When the initial uptake of tricarbonyl(trimethylenemethane)ruthenium after the inhibitor butanal (100 Pa; a full layer wherever it stays) on pristine Ru(0001) against a methylated amorphous SiO2 model of SiOCH bearing 2.8 Si-CH3 and 1.4 OH groups per nm² (precursor pressure of 10 Pa) is calculated with transition-state theory on rev-vdW-DF2//r2SCAN+rVV10 (no better than guessing on published processes) (remark: this method missed its lab check on sticking probabilities; first steps on ideal surfaces, not a film's selectivity; one patch of a glass that a learned potential made; the limits are for a further step that takes 1 s or no time; the slab may have a lower form; this approach missed its lab check on selectivity; uptake on Ru(0001) may be too high; uptake on SiOCH may be too low), the lower limit of the common logarithm of the Ru(0001)-to-SiOCH uptake-rate ratio at 250 °C is -1.4, the lower limit of the common logarithm of the Ru(0001)-to-SiOCH uptake-rate ratio at 350 °C is -1.3, the upper limit of log10(R_Ru(0001)/R_SiOCH) for uptake at 250 °C is 1.0 and the upper limit of log10(R_Ru(0001)/R_SiOCH) for uptake at 350 °C is 2.9.